First-principles data

Zr on W's site beside O on Se's site in free-standing monolayer 2H-WSe2 by HSE06 (remark: such sites, shapes and spins missed their lab check) -> distance from the O atom to its nearest neighbour, W (charge 0) 2.03 Å, Bader charge of the O atom (charge 0) -1.21 e, net spin moment (charge -1) 1 μB, distance from the Zr atom to its nearest neighbour, O (charge -1) 2.09 Å, Bader charge of the Zr atom (charge -1) 1.90 e, distance from the O atom to its nearest neighbour, W (charge -1) 2.04 Å